With PBE, we obtain for layered LiCrO2 (space group R-3m) a shear modulus G of 71.6 GPa and an elastic modulus of 180 GPa.
Calculations on CoOsBe (space group No. 74) with r2SCAN yield a shear modulus G of 178.3 GPa and an elastic modulus of 448 GPa.
With r2SCAN+rVV10, we obtain for PtSi2As2 (space group Cc) a shear modulus G of 77 GPa and an elastic modulus of 192 GPa.
Calculations on SrCrF4 (space group No. 36) with r2SCAN+rVV10 yield a shear modulus G of 21.2 GPa and an elastic modulus of 57.5 GPa.
Calculations on aluminium phosphate (AlPO4) (space group No. 82) with r2SCAN yield a shear modulus G of 24 GPa and an elastic modulus of 52 GPa. Experimentally, AlPO4 (berlinite, P3121) has a shear modulus of 33 GPa (single crystal, 298 K, isotropic average).
Calculations on TcP (space group No. 62) with r2SCAN yield a shear modulus G of 117 GPa and an elastic modulus of 301 GPa.
Calculations on RbCuSb2Te4 (space group Cmcm) with r2SCAN+rVV10 yield a shear modulus G of 14 GPa and an elastic modulus of 36 GPa.
Calculations on thallium(III) fluoride (TlF3) (space group No. 62) with r2SCAN yield a shear modulus G of 35 GPa and an elastic modulus of 90 GPa.
Calculations on Cs2Ba(CO3)2 (space group No. 166) with r2SCAN+rVV10 yield a shear modulus G of 12 GPa and an elastic modulus of 32 GPa.
With r2SCAN, we obtain for FeNiSi (space group Pnma) a shear modulus G of 86 GPa and an elastic modulus of 220 GPa.
Calculations on MgHfS3 (space group Fddd) with r2SCAN yield a shear modulus G of 35 GPa and an elastic modulus of 86 GPa.
With r2SCAN, we obtain for LaIrTe (space group No. 62) (non-spin-polarized) a shear modulus G of 27.5 GPa and an elastic modulus of 75.2 GPa.